DFT results

compound	case	theory	remark	harmonic frequency [cm-1]
α-cristobalite SiO2(101) with 4.9 single silanols per nm²	band of the O-H stretch of hydrogen-bonded OH bonded to Ge (one mode per cell) at the reacting site after the step Ge-O-H* + HfCl4 → Ge-O-HfCl3* + HCl (earlier: GeCl4 binds at O-H and loses Cl as HCl, then H2O replaces the grafted group's Cl with OH, releasing HCl (three times)), 1.6 nm² cell	PBEsol	such values missed their lab check in r2SCAN+rVV10; the product may have lower forms	2961